First-principles data

r2SCAN gives CaNiO2 (P4/mmm) (external pressure of 8 GPa) (remark: doubtful: the run may have ended in a false, metastable or unconverged electronic or spin state) a mean Fermi velocity of 2.323 10⁵ m/s, a spin polarisation near the Fermi level of -60.94 % and a largest spin moment on one atom of 0.336 μB.
PBEsol predicts that SrAg4Zn (P-6m2) has a bulk modulus of 76 GPa.
PBEsol gives TaNb2Cr2N5 (Imm2) an energy of formation of -0.90 eV per atom.
HSE06 predicts that K2PdHg2Cl8 (C2/m) has a volume of 29.3 Å³ per atom.
r2SCAN predicts that PbZn2SeTe2 (P3m1) has a volume of 31.3 Å³ per atom.
PBEsol predicts that Ti8Co7Ir (I4/mmm) has a density of states within about 0.4 eV of the Fermi level of 1.101 states/eV per atom, a spin polarisation near the Fermi level of 13.51 % and a largest spin moment on one atom of 1.036 μB.
HSEsol gives NaAlGeSe4 (I-4) a volume of 26.2 Å³ per atom.
PBEsol predicts that PbSi6C3Ge4 (Cm) has a mean distance from the Pb site to its 3 nearest neighbours of 2.885 Å.
HSE06 gives In3Y4BN8 (P3m1) (external pressure of 5 GPa) a volume of 15.2 Å³ per atom.
GLLB-SC gives B2 BaSe a mean electron mass of 0.37 electron masses.
rev-vdW-DF2 gives Ti2NbSe3Te3 (P3m1) an energy of formation of -0.83 eV per atom.
LDA predicts that Co6Ga5Ge (Cmmm) (treated as non-magnetic) has a density of states within about 0.4 eV of the Fermi level of 0.717 states/eV per atom.